Computed values

Calculations on Ni6O7 (space group P-1) with r2SCAN+U shifted to the HSE06 gap yield a refractive index at long wavelengths of 2.56, an electronic permittivity of 6.55, a refractive index at 589 nm of 3.20, a birefringence at long wavelengths of 0.476, a birefringence at 589 nm of 1.192 and an onset of direct absorption at 1 per μm of 1.98 eV.
Calculations on FeHfBr6 (space group C2/c) with r2SCAN+U+rVV10 yield an energy above hull of 0.0 meV/atom, a density of 5.08 g/cm³ and a formation energy with spin-orbit coupling of -1.301 eV/atom.